First-principles data

- non-crystalline SiO2 carrying 4.1 OH per nm² of surface, C atom (in a molecule with no bond to the surface; bonded to 2 H and 2 C; one of 2 alike) of intact adsorbed 3-hexyne, 0.69 nm⁻² coverage: r2SCAN+rVV10 (remark: one small patch, and a learned potential made the glass; the surface is metastable, as it has a lower form) length of the shortest carbon–hydrogen bond 1.09 Å, length of the longest carbon–hydrogen bond 1.10 Å, min. C-C bond distance 1.46 Å, longest C-C bond distance 1.53 Å, Δz above the uppermost heavy atom of the adsorbate-free surface -0.6 Å